Computed values

At the r2SCAN level, the Bi_B defect in hexagonal TiB2 (space group P6/mmm) (remark: not checked against measurements; may not be converged with the cell's size) shows a solution energy of Bi relative to bulk Bi and bulk B of 12.40 eV.